Simulation summary

With r2SCAN+rVV10, we obtain for matlockite-type BiOBr (remark: no self-trapped carrier was found) an energy gain on self-trapping of an excess electron of 0.00 eV.
Calculations on Li2TiO3 in Cmc21 with r²SCAN yield an energy gain on self-trapping of an excess electron of 0.65 eV, an energy of the self-trapped electron level below the conduction band edge of 1.71 eV and a depth of the small electron polaron state localised on titanium of 1.71 eV.
With r²SCAN, we obtain for Lu2W3O12 in R-3c an energy gain on self-trapping of an excess electron of 0.79 eV, an energy of the self-trapped electron level below the conduction band edge of 2.19 eV and a depth of the small electron polaron state localised on tungsten of 2.19 eV.
With r2SCAN+rVV10, we obtain for Sr3CdF8 in Pm-3m an energy gain on self-trapping of an excess electron of 0.89 eV and an energy of the self-trapped electron level below the conduction band edge of 3.02 eV.